{"compound": "amorphous Al2O3 with 7.2 OH per nm²", "system": "surface Al atom (bonded to 5 O, and to O of the adsorbate; 1.8 Å below the adsorbate-free surface's top heavy atom) beside intact adsorbed 2,2,6,6-tetramethyl-3,5-heptanedione (enol), coverage 0.45 per nm²", "method": "r²SCAN ΔSCF on r²SCAN+rVV10 geometries", "remark": "its lab check passed, but had no case like this; one small patch, and a learned potential made the glass; the surface is metastable, as it has a lower form", "aluminum 2p3/2 core-electron binding energy shift (ΔCEBE) from the same level in the substrate [eV]": 0.84, "initial-state contribution to the Al 2p3/2 core-level shift relative to the substrate peak [eV]": 0.73, "core-hole screening contribution to the Al 2p3/2 BE shift relative to the substrate signal [eV]": 0.11}